Simulation summary

Al2Cu3La in P6/mmm was studied in PBEsol+SOC (remark: doubtful), where its density of electronic states g(E) within roughly 0.2 eV on either side of the Fermi level equals 0.476 states/eV per atom.
PdAuAg2Sn6 in P2 was studied in GGA-PBEsol, where its density of electronic states g(E) within roughly 0.2 eV on either side of the Fermi level equals 0.403 states/eV per atom.
Within HSE06, Ir2BaBAs in I4mm ([110], [001] shear strain component = +5.4%) is found to have a density of electronic states g(E) within roughly 0.2 eV on either side of the Fermi level of 0.213 states/eV per atom.
Within GGA-PBEsol, Sn4Ag2In in C2/m (at the lattice parameters of PdAg2Sn4) is found to have a density of electronic states g(E) within roughly 0.2 eV on either side of the Fermi level of 0.395 states/eV per atom.
Within r²SCAN, Pt4Te in P-421c (remark: doubtful: the average over energy may be far from the value at the Fermi level itself, and can even change the other way) is found to have a density of electronic states g(E) within roughly 0.2 eV on either side of the Fermi level of 0.496 states/eV per atom.
Within GGA-PBEsol, Ni2CoGe in P4/mmm (at the lattice parameters of CoNi2Sn) is found to have a density of electronic states g(E) within roughly 0.2 eV on either side of the Fermi level of 1.039 states/eV per atom, an avg. Fermi velocity vF of 1.415 10⁵ m/s, a spin polarisation of the electronic states near the Fermi level of -72.49 % and a largest atomic spin magnetic moment of 0.840 μ_B.
Within r²SCAN, CoWZrSi2 in I-4m2 (-1.5% (001) biaxial strain) is found to have a density of electronic states g(E) within roughly 0.2 eV on either side of the Fermi level of 0.588 states/eV per atom, a spin polarisation of the electronic states near the Fermi level of -12.57 % and a largest atomic spin magnetic moment of 1.516 μ_B.
Within LDA, Ag3AuSe6 in P-1 is found to have a density of electronic states g(E) within roughly 0.2 eV on either side of the Fermi level of 0.467 states/eV per atom.
Sn2TaS2Se4 in C2/m ([010], [100] shear strain component = +2.25%) was studied in LDA, where its density of electronic states g(E) within roughly 0.2 eV on either side of the Fermi level equals 0.224 states/eV per atom.
ordered Ta0.5Nb1.5PtSi2 in Cm was studied in GAM, where its density of electronic states g(E) within roughly 0.2 eV on either side of the Fermi level equals 0.332 states/eV per atom.
Ni3Cu3Mo2 in P-6m2 was studied in r2SCAN-L, where its density of electronic states g(E) within roughly 0.2 eV on either side of the Fermi level equals 1.305 states/eV per atom.
Ir2NpGe2 in I4/mmm was studied in TASK, where its density of electronic states g(E) within roughly 0.2 eV on either side of the Fermi level equals 0.671 states/eV per atom, its spin polarisation of the electronic states near the Fermi level equals 50.21 % and its largest atomic spin magnetic moment equals 4.050 μ_B.